When a free-standing (001) film of 6 cation layers cut from tetragonal (P42/nmc) ZrO2 (indexed on a 3.6 × 3.6 × 5.2 Å cell, with 3 H2O taken up on each face per 26 Å² cell) is calculated with r2SCAN+rVV10 (remark: not checked against measurements; the film left that phase as it relaxed, and what it became depends on the search), the half the slab's total excess 2D stress along the 5.08 Å lattice vector (tensile positive) is -3.16 N/m, the excess stress per surface transverse to the 5.08 Å cell edge (positive values tensile) is -2.53 N/m and the excess shear stress per face along the 5.08 Å cell edge (absolute value) is 1.18 N/m.